formula	space group	case	theory	remark	result
MgZrCuRh	P-42m, No. 111	-	MS-PBEl	doubtful: it includes the strain energy of another functional's geometry	ΔE_f -0.4 eV per atom
AgAuN2O6	P2, No. 3	-	LDA	doubtful	orientationally averaged effective hole mass (harmonic average) 1.813 m_0
Mg4TiSnO8	P-1, No. 2	ε_biax = -0.5% in the (001) plane	r²SCAN	-	V/N 12 Å³/atom
1T-NbS2	P-3m1	-1% uniaxial strain along [11-20]	r2SCAN+D3(BJ)	-	average DOS within approximately ±0.2 eV of the Fermi level 0.578 states/eV per atom; mean magnitude of the group velocity on the Fermi surface 4.644 10⁵ m/s; strain energy E_s 0.918 meV atom⁻¹; σ_uniaxial (tensile > 0) -1.510 GPa